DFT results

r2SCAN on HSE06 geometries predicts that interstitial Ta in beta-Si3N4 (P63/m) (charge 0, spin 1/2, about S6 symmetry) has a net spin on all the N atoms of 0.22 electrons, a net spin on all the Si atoms of 0.02 electrons and a net spin on all the Ta atoms of 0.76 electrons.
ωB97M-V//ωB97X-D3(BJ) gives the gas-phase oxidative addition Mo(CO)5 + SiH2Cl2 → MoH(SiHCl2)(CO)5 (remark: this method missed its lab check on transition metals' reaction enthalpies; the bond is only partly broken in the product) a reaction enthalpy at 298 K of -85.4 kJ/mol, a Gibbs energy of reaction at 100 °C and 1 bar of -22.6 kJ/mol, a Gibbs energy of reaction at 200 °C and 1 bar of -4.7 kJ/mol, a Gibbs energy of reaction at 300 °C and 1 bar of 13.1 kJ/mol and a Gibbs energy of reaction at 400 °C and 1 bar of 30.9 kJ/mol.
r2SCAN+rVV10 predicts that Cu self-diffusion along the coherent interface of Cu(111) with two sheets of h-BN (matched at 1:1 surface cells, rotated by 0°, BN strained by 0.7% and 0.7%) (remark: the same calculation in r2SCAN missed its lab check; an idealized interface) has an activation energy including any defect formation (along [-101]) of 1.46 eV, an activation energy including any defect formation (along [1-21]) of 1.46 eV and an activation energy in the easiest direction minus the bulk's of -0.62 eV.
B2GP-PLYP-D3(BJ)//ωB97X-D3(BJ) gives the reaction GaO2(g) + e⁻ → GaO⁺(g) + O⁻(g) + e⁻ (remark: not checked against measurements) a thermochemical threshold energy at 0 K of 11.64 eV.
rev-vdW-DF2 gives an ordered monolayer of the thiol C2H6S (R-SH → RS* + ½ H2, R = ethyl) on clean Cu(111) (3.64 molecules per nm², 1 per cell) (remark: without the metal adatoms that real thiolates bind) a mean number of bonds to the surface of 3 per molecule and a mean bond length from the molecule's S to the surface's Cu of 2.47 Å.
LDA gives wurtzite-structure AlN containing 16.7 at.% magnesium and 16.7 at.% zirconium relative to total cations ((0001) film at +2% biaxial strain, one quasi-random Al32Mg8Zr8N48 cell) (remark: the same calculation in r2SCAN+rVV10 missed its lab check) an electromechanical coupling kt² of 33.6 %.
r²SCAN predicts that a Ga atom (bonded to 4 O; 3.70 Å from the defect) at an O vacancy (charge +2; the missing O was bonded to 3 In and 1 Ga; nearest metals In at 2.1 Å, In at 2.5 Å, In at 2.5 Å, Ga at 2.8 Å and Ga at 3.7 Å) in non-crystalline In–Ga–Zn oxide with [In]:[Ga]:[Zn] = 3:2:1 (remark: such values missed their lab check; a learned potential made the glass) has a quadrupole coupling C_Q of ⁷¹Ga of -19.5 MHz and a field-gradient asymmetry η of 0.14.
r2SCAN+rVV10 gives a surface Ir atom (bonded to 9 Ir, and to Br of the adsorbate; level with the adsorbate-free surface's top heavy atom; one of 3 alike) beside adsorbed atomic Br on bare Ir(111) (coverage 0.98 per nm²) a shortest bond length Ir-Ir of 2.63 Å, a longest bond length Ir-Ir of 2.81 Å and a bond length Ir-Br (to the adsorbate) of 2.59 Å.